Calculated properties

We ran PBE on WMo (Cmmm) and found that its enthalpy of formation is 0.0 eV atom⁻¹. We ran rev-vdW-DF2 on the (11$\bar{2}$0) surface plane of hcp Ag (P6$_{3}$/mmc) (7.3 Å film) and found that its calculated energy gap is 0.0 eV. Measurements on bulk Ag (Fm-3m) find a band gap of 0 eV (a metal, no gap). We ran PET-OMAD-S (machine-learned potential) on Pd2GeSi (Pmn21) and found that its arithmetic mean of the Voigt and Reuss shear moduli is 53.62 GPa, its E$_{Hill}$ is 143.5 GPa, its VRH Poisson's ratio is 0.338, its longitudinal acoustic velocity (polycrystalline average) is 5.048 km/s, its transverse wave speed c$_{T}$ in a polycrystalline solid is 2.498 km/s and its elastic Debye temperature θ$_{D}$ is 337.4 K. When neutral sulfur on the selenium site (S$_{Se}$) (next to 3 Cd and 1 Zn) in CdZn$_{5}$S$_{3}$Se$_{3}$ (P3m1) (36-atom cell, from the pure elements) is calculated with r²SCAN, the formation enthalpy is -0.3 eV. When ordered Ga$_{1.5}$Al$_{0.5}$O$_{3}$ (R3) is calculated with PBE, the cell parameter a is 5.001 Å, the unit-cell edge length c is 13.50 Å, the mass density is 5.659 g/cm³, the average distance from each atom to its closest neighbor is 1.927 Å and the average distance from Ga to its 6 nearest neighbors is 2.029 Å. We ran WC on a 2D form of ZnBr$_{2}$ and found that its VBM depth below vacuum is 7.0 eV. When the (11$\bar{2}$0) surface plane of NiAl$_{7}$ (P$\bar{6}$m2) (4.2 Å film) is calculated with PBEsol, the average distance from each atom to its closest neighbor is 2.573 Å, the separation of the film's two opposite outermost atomic planes is 2.930 Å and the shortest nearest-neighbor distance is 2.332 Å. We ran PBE on the (010) surface of Na2MnCl4 (Pbam) (6.0 Å film) and found that its surface energy γ is 0.2 J m⁻². We ran vdW-DF-cx on neutral aluminum on the indium site (Al$_{In}$) in ordered In$_{0.5}$Al$_{0.5}$P$_{0.5}$Sb$_{0.5}$ (P3m1) (36-atom cell) and found that its calculated energy of the lowest unoccupied state relative to the highest occupied state is 0.094 eV. When the (010) surface plane of Ti$_{2}$N$_{2}$O (Cmc2$_{1}$) (12.0 Å film) is calculated with WC (remark: doubtful: it includes the strain energy of another functional's geometry), the surface energy γ is 1.5 J m⁻². When a neutral gallium vacancy (V$_{Ga}$) in ordered Sc$_{0.5}$Ga$_{0.5}$N (Pmmn) (32-atom cell, from the pure elements) is calculated with PBE, the formation enthalpy is 5.0 eV. We ran LDA+U on a germanium atom occupying an aluminum lattice site (Ge$_{Al}$) in NiAlF$_{5}$ (C2/m) (1 in 4) and found that its total magnetic moment per cell is 1 Bohr magnetons and its largest atomic spin magnetic moment is 1.867 Bohr magnetons. When the (10$\bar{1}$0) surface plane of AgCl (P6$_{3}$mc) (10.9 Å film) is calculated with RPBE+D3, the VBM depth below vacuum is 6.3 eV. In experiments on AgCl (Fm-3m), the ionisation energy is 7.55 eV (UPS). We ran LDA on the (010) surface of Ge2N2O (Cmc21) (8.7 Å film) and found that its E$_{vac}$ − E$_{CBM}$ is 4.9 eV. We ran r²SCAN on ordered PbTe$_{0.5}$S$_{0.5}$ (R$\bar{3}$m) and found that its volume per atom is 31 Å^3/atom. We ran PBE on NaLi$_{2}$Bi$_{3}$S$_{6}$ (C2/m) and found that its elastic Debye temperature θ$_{D}$ is 242.0 K. When a carbon atom occupying a nitrogen lattice site (C$_{N}$) (site 3 of 4) in YScGa$_{4}$N$_{6}$ (Cm) (16.7% C) is calculated with PBE, the calculated energy of the lowest unoccupied state relative to the highest occupied state is 0.000 eV. We ran LDA on the (11$\bar{2}$0) surface plane of wurtzite AlP (11.7 Å film) and found that its calculated energy gap is 1.9 eV. In the lab, bulk AlP (F-43m) shows a band gap of 2.52 eV (0 K, indirect). When a neutral Zn vacancy (site 2 of 2) in MgZn2O3 (C2/m) (24-atom cell) is calculated with LDA (remark: doubtful: the moment doesn't fit the electron count, so bands are partly filled on this k-mesh), the total magnetic moment per cell is 1.002 Bohr magnetons and the largest atomic spin magnetic moment is 0.087 Bohr magnetons. We ran SevenNet-l3i5 (machine-learned potential) on ordered Sn$_{0.0625}$Si$_{0.25}$Ge$_{0.6875}$ (Pm) and found that its ΔE$_{mix}$ vs. Pm Sn$_{5}$Ge$_{11}$ and Pm Si$_{5}$Ge$_{11}$ is 17.02 meV atom⁻¹. We ran PBE on Pt$_{7}$PdGeSi$_{7}$ (Pm) and found that its electronic density of states near the Fermi level (within about 0.4 eV) is 0.252 states/eV per atom. When a neutral Ni interstitial in Ti2CoNiSi8 (Cmmm) (24-atom cell, from the pure elements) is calculated with r²SCAN, the formation enthalpy is -0.3 eV. When the (010) surface of Al3P2As (Imm2) (11.7 Å film) is calculated with TPSS (remark: doubtful: it includes the strain energy of another functional's geometry), the surface energy γ is 0.9 J m⁻². When the (110) surface plane of NaLiSiH$_{6}$ (F$\bar{4}$3m) (10.0 Å film) is calculated with r²SCAN, the surface energy γ is 0.4 J m⁻².